Calculated properties

LaBiO4 (I41/a) by r²SCAN with spin–orbit coupling -> valence-band spin splitting 0.00 meV, linear-in-k valence-band spin-splitting parameter 0.00 eV Å, conduction-band spin splitting Δc 0.00 meV, conduction-band spin-splitting coefficient α 0.00 eV Å
cubic W3Mo (No. 225) by r²SCAN -> avg. Bader charge (W) -0.06 e, avg. Bader charge (Mo) 0.17 e
trigonal U2NpO6 (No. 164) by r²SCAN+U -> mean Bader basin volume V_Bader of U 16.1 Å³, mean Bader basin volume V_Bader of Np 15.7 Å³, mean Bader basin volume V_Bader of O 12.4 Å³
trigonal Rb2PtHgH6 (No. 164) by r²SCAN+rVV10 -> computed minimum direct band gap with spin-orbit coupling 2.30 eV
NaLaTc2O8 (I-4) by r²SCAN -> cell volume per atom 13.8 Å³/atom
K3TlCe2S6 (C2/m) by r²SCAN+rVV10 -> avg. Bader charge (K) 0.81 e, avg. Bader charge (Tl) 0.56 e, avg. Bader charge (Ce) 1.96 e, avg. Bader charge (S) -1.15 e
Sr2LaGaO5 (Fmmm) by HSE06 -> computed Eg 4.99 eV
tetragonal Ti4WZn3 (No. 123) by r²SCAN -> mean Bader basin volume V_Bader of Ti 11.5 Å³, mean Bader basin volume V_Bader of W 22.4 Å³, mean Bader basin volume V_Bader of Zn 18.8 Å³
Mg6Ir2Cu (P-3m1), 193Ir Mössbauer spectrum by r²SCAN -> Ir Mössbauer shift δ (w.r.t. Ir metal) 0.68 mm/s
tetragonal TiRh2Pd (No. 123) by r²SCAN -> avg. Bader charge (Ti) 1.56 e, avg. Bader charge (Rh) -0.52 e, avg. Bader charge (Pd) -0.51 e
orthorhombic Ca2NiRhSn4 (No. 38) by r²SCAN -> Ca 3d projected DOS at the Fermi level (states/eV per Ca atom) 0.25, Ni 3d projected DOS at the Fermi level (states/eV per Ni atom) 0.42, Rh 4d projected DOS at the Fermi level (states/eV per Rh atom) 0.42, Sn 5s projected DOS at the Fermi level (states/eV per Sn atom) 0.074, Sn 5p projected DOS at the Fermi level (states/eV per Sn atom) 0.30
rhombohedral Ti4C3N (No. 166) by r²SCAN -> volume-specific absorption cross-section σ_abs/V of a small sphere in H₂O (400–700 nm) 9.9 μm²/μm³, volume-specific absorption cross-section σ_abs/V of a small sphere in H₂O (700–1350 nm) 9.4 μm²/μm³
rhombohedral K3TaPo3Se (No. 160) by r²SCAN+rVV10 -> formation energy -0.84 eV/atom
tetragonal Pd4Au4Bi (No. 139) by r²SCAN -> computed fundamental gap including spin–orbit effects 0.00 eV
rhombohedral Rb6ZnCl8 (No. 148) by HSE06 -> computed Eg 5.75 eV
PbRhIO6 (P312) by HSE06 -> computed Eg 2.49 eV
Y2Ru3Rh (R-3m) by r²SCAN -> density of states at the Fermi level 0.79 per eV per atom
hexagonal RhCu6Zn (No. 187) by r²SCAN -> density of states at the Fermi level 0.42 per eV per atom
NiPd14Sb (Amm2) by r²SCAN -> density of states at the Fermi level with spin-orbit coupling 1.11 per eV per atom
Tl2SrFeBr6 (P-1) by r²SCAN+U+rVV10 -> valence-band separation Ev1 − Ev2 within the VBM spin channel 0.25 eV
tetragonal Ba5Bi3O (No. 140) by HSE06 -> computed Eg 0.44 eV
SrRuPdSn2 (P4/nmm) by r²SCAN -> cell volume per atom 22.9 Å³/atom
tetragonal GdDyCu2O2Se2 (No. 99) by r²SCAN shifted to the HSE06 gap -> static refractive index n(0) 2.61, ε∞ 6.80, index of refraction at 589 nm 2.80, long-wavelength birefringence 0.083, birefringence at 589 nm 0.135, optical absorption edge at 1 μm⁻¹ (direct transitions only) 2.47 eV
triclinic MnInF6 (No. 2) by r²SCAN+U -> electron effective mass m* 5.20 mₑ